Computed values

Formula, Space group, System, Theory, "Bond length H-S (at the defect, 64-site cell, one k-point) [Å]"
zinc-blende ZnS, F-43m, "Ag on Zn's site next to interstitial H, charge 0, C3v symmetry", PBEsol at r2SCAN's lattice, 1.394